{"compound": "rutile SnO2", "space_group": "P42/mnm", "system": "Ga on Sn's site next to Zn on Sn's site, charge -2, spin 1/2, about Cs symmetry, nucleus: Sn with 6 O at 2.06 to 2.07 Å, 4.82 Å from the atom with the most spin, mean of 2 alike", "method": "PBEsol on HSE06 geometries", "remark": "the isotropic part lacks core polarization", "isotropic ¹¹⁹Sn hyperfine coupling constant A_iso [MHz]": 17.9, "axial component b of the tin-119 hyperfine tensor (A∥ = A_iso + 2b) [MHz]": -0.41}